DFT results

| Formula | Symmetry | System | Method | Remark | Result |
|---|---|---|---|---|---|
| CdO | P3m1 | Al substituting for Cd (site 2 of 6), 1 in 24 | vdW-DF | doubtful: the moment doesn't fit the electron count, so bands are partly filled on this k-mesh | net spin moment of the cell 0.508 μB; largest spin moment on one atom 0.021 μB |
| Ca6SnO8 | Fm-3m | Bi substituting for Sn (Bi_Sn), 1 of 4 replaced | LDA | - | net spin moment of the cell 0.999 μB; largest spin moment on one atom 0.155 μB |
| ScZnCrO4 | Imma | S substituting for O (S_O) (next to 2 Cr, 1 Sc and 1 Zn), 1 of 16 replaced | LDA | - | net spin moment of the cell 0.000 μB; largest spin moment on one atom 2.230 μB |
| LiCaGaN2 | P2_1/c | Co substituting for Li (Co_Li), with 25% cobalt | PBEsol | - | net spin moment of the cell 2 μB; largest spin moment on one atom 1.640 μB |
| GeSH2 | Cm | neutral H vacancy (site 1 of 2), 36-atom cell | LDA | - | net spin moment of the cell 1 μB; largest spin moment on one atom 0.589 μB |
| Cd5ZnSTe5 | P3m1 | neutral Cd monovacancy (V_Cd) (site 3 of 5), simulation box of 36 atoms | PBEsol | doubtful | net spin moment of the cell 0.409 μB; largest spin moment on one atom 0.062 μB |
| scheelite-type yttrium orthovanadate | - | neutral Y antisite on the vanadium site (Y_V), simulation box of 24 atoms | r²SCAN | - | net spin moment of the cell 2 μB; largest spin moment on one atom 0.528 μB |
| beta-gallium(II) selenide | - | vanadium substituting for Ga, 1 of 16 replaced | LDA | - | net spin moment of the cell 2 μB; largest spin moment on one atom 1.767 μB |
| Rb2NaRuF6 | Fm-3m | neutral Cu in an interstitial position (Cu_i), simulation box of 30 atoms | HISS | - | net spin moment of the cell 2 μB; largest spin moment on one atom 0.745 μB |
| full-Heusler MnCo2Sn | - | Cd substituting for Sn (Cd_Sn), with 25% cadmium | PBEsol | - | net spin moment of the cell 18.52 μB; largest spin moment on one atom 3.081 μB |
| tetragonal AIS | - | vanadium substituting for Ag, 1 of 8 replaced | PBEsol | doubtful: the moment doesn't fit the electron count, so bands are partly filled on this k-mesh | net spin moment of the cell 3.185 μB; largest spin moment on one atom 2.206 μB |
| Cs2InCl5 | I4mm | neutral Cs vacancy, 32-atom cell | WC | - | net spin moment of the cell 0.997 μB; largest spin moment on one atom 0.067 μB |
| In3Al3NP5 | P3m1 | Fe substituting for Al (Fe_Al) (site 1 of 3), 1 of 9 replaced | MS-B86bl | doubtful: the cell isn't fully relaxed | net spin moment of the cell 4.889 μB; largest spin moment on one atom 3.420 μB |
| Sr2Bi2O5 | P21/m | Ge substituting for Bi (site 2 of 2), 1 in 8 | r²SCAN+D3(BJ)-ATM | - | net spin moment of the cell 1 μB; largest spin moment on one atom 0.124 μB |
| Co3B2O6 | Pnnm | Al substituting for Co (Al_Co) (site 1 of 2), 1 of 12 replaced | SOGGA11 | not the ground state | net spin moment of the cell 32 μB; largest spin moment on one atom 2.613 μB |
| CsLi2YBr6 | P1 | neutral Br monovacancy (V_Br) (site 4 of 6), simulation box of 30 atoms | LDA | - | net spin moment of the cell 1 μB; largest spin moment on one atom 0.634 μB |
| Li5IrO4 | C2/m | neutral H in an interstitial position (H_i), simulation box of 30 atoms | HSE06 | - | net spin moment of the cell 5 μB; largest spin moment on one atom 1.450 μB |
| SrMnBi2 | C2 | neutral Bi monovacancy (V_Bi) (8-fold site), simulation box of 32 atoms | r²SCAN | doubtful | net spin moment of the cell 0.495 μB; largest spin moment on one atom 4.102 μB |
| NaLiSn2Br6 | R3 | Ga substituting for Sn (site 1 of 2), 1 in 6 | r²SCAN+D3(BJ)-ATM | - | net spin moment of the cell 1 μB; largest spin moment on one atom 0.361 μB |
| Zr3GeO8 | I-42m | Sr substituting for Zr (Sr_Zr) (8-fold site), 1 of 6 replaced | LDA | - | net spin moment of the cell 1.998 μB; largest spin moment on one atom 0.241 μB |
| pyrite-type GeN2 | - | Mg substituting for Ge (Mg_Ge), with 25% magnesium | HSE06 | doubtful | net spin moment of the cell 2 μB |
| W4NiIr5Co6 | Pmm2 | middle impurity pair | HSE06 | doubtful: the cells may be in different spin or electronic states, so their differences needn't come from the stated change | net spin moment of the cell 16.69 μB |
| LaCuO3 | Ama2 | Zr substituting for La (Zr_La), 1 of 8 replaced | optB86b-vdW | - | net spin moment of the cell 0.996 μB; largest spin moment on one atom 0.172 μB |
| scheelite-type barium tungstate | - | Cs substituting for Ba (Cs_Ba), 1 of 4 replaced | PBEsol | - | net spin moment of the cell 1 μB; largest spin moment on one atom 0.087 μB |